Computed values

Task: estimate the vdW-DF3-opt1 result for the (100) Ag2Pt5Mg surface [#139] (3.9 Å film).
Answer: average DOS within approximately ±0.2 eV of the Fermi level 1.141 states/eV per atom

Task: estimate the HSE result for AlCo2Si [#123].
Answer: average DOS within approximately ±0.2 eV of the Fermi level 0.221 states/eV per atom and average vF 7.433 10⁵ m/s